Calculated properties

Task: estimate the r2SCAN with HSE06 band edges result for vanadium on the Ga site in cubic gallium arsenide (best-case growth conditions for incorporation, μ_V = -1.33 eV and μ_Ga = -0.9 eV with the elemental standard states as zero) (remark: not checked against measurements).
Answer: charge-state 0 formation energy (E_F at the VB maximum) 1.19 eV, charge-state -1 formation energy (E_F at the VB maximum) 2.52 eV and defect formation energy E^f for a mid-gap Fermi level 1.19 eV

Q: What does TASK on r2SCAN geometries give for N-doped 3C-SiC (F-43m, 7.6×10²⁰ cm⁻³, 1.56% of Si sites substituted) (neutral dopants in a periodic supercell, lattice constants fixed at the undoped r2SCAN values, 3m site symmetry, without SOC) (remark: not checked against measurements)?
A: The shift upon doping of the lowest component of the split minority-spin CBM is -0.084 eV, the spectral weight (SW) of the lowest-energy minority-spin level arising from CBM splitting is 21 %, the shift due to doping of the second-lowest minority-spin level arising from the splitting of the conduction band minimum (CBM) is 0.075 eV, the minority-spin spectral weight carried by the second-lowest level arising from the splitting of the conduction band minimum (CBM) is 66 %, the shift on doping of the third-lowest level into which the conduction band edge splits (minority spin) is 0.247 eV and the spectral weight of the third-lowest level into which the conduction band edge splits (minority spin) is 10 %.